Manganese in an interstitial position in silicon carbodiimide nitride [Aea2] was studied in DD-RSH-CAM (remark: a lower state may be missing; this method missed its lab check), where its maximum stable charge state equals 2 e.
Sb on Al's site in NbAl3 [I4/mmm] (the lowest of the inequivalent sites) was studied in DFT (r2SCAN) (remark: not checked against measurements), where its defect formation energy of dissolved Sb, chemical potentials fixed by bulk Sb and bulk Al equals 1.26 eV.
Within harmonic transition-state theory on rev-vdW-DF2, the reaction Mo(PhEt)2* → Mo(PhEt)* + PhEt* on Mo(110) precovered with 4.6 O per nm² (1.75 nm² cell, PhEt: ethylbenzene) (remark: this method missed its lab check on clean surfaces' barriers; the path may rise further; only an estimate, as no saddle converged; may be too fast, as any rise to the separated fragments isn't counted) is found to have a log₁₀ of the forward rate constant k_f (s⁻¹) at 200 °C of 2.8, a log₁₀ of the forward rate constant k_f (s⁻¹) at 300 °C of 4.4 and a log₁₀ of the forward rate constant k_f (s⁻¹) at 400 °C of 5.5.
Within one-shot HSE06 on r²SCAN+rVV10 orbitals and geometries, an unsupported (100) nanosheet comprising 6 cationic layers of antipolar Pbca-Hf0.5Zr0.5O2 (alternating Hf/Zr planes, coverage of 2 O_ads (peroxo) per 27 Å² per side, indexed to a 10.0 × 5.2 × 5.1 Å cell) (remark: not checked against measurements; the k-mesh can miss a band edge) is found to have an ionisation energy I (mean of top and bottom faces) of 8.79 eV, an EA (average of both surfaces) of 4.38 eV and a calculated VBM–CBM gap (counting any surface states) of 4.39 eV.